Calculations on a surface Al atom (bonded to 3 N and F; 1.8 Å below the adsorbate-free surface's top heavy atom) beside intact adsorbed HCl on AlN(0001), with three F for every four top Al atoms (coverage 1.00 per nm²) with r²SCAN ΔSCF on r²SCAN+rVV10 geometries (remark: its lab check passed, but had no case like this; the slab has an unscreened polarization field; at best metastable, as a reacted form is lower; a bond of the surface opens) yield a final-state relaxation term in BE(Al 2p3/2) − BE(substrate Al 2p3/2) of 0.27 eV.